PET-OMat-S (machine-learned potential) run on VFe5S8 [No. 6] finished: shear modulus (VRH average) = 30.65 GPa, VRH Young's modulus = 77.05 GPa, maximum phonon frequency at Γ (simulation cell) = 434.9 cm⁻¹, Voigt-Reuss-Hill Poisson ratio ν_VRH = 0.257, longitudinal wave velocity of the polycrystalline aggregate = 4.613 km/s, polycrystalline transverse sound velocity = 2.639 km/s
DFT (r2SCAN) run on PbFCl-type BaFI, neutral interstitial fluorine, 24-atom supercell finished: max. displacement of host atoms = 0.429 Å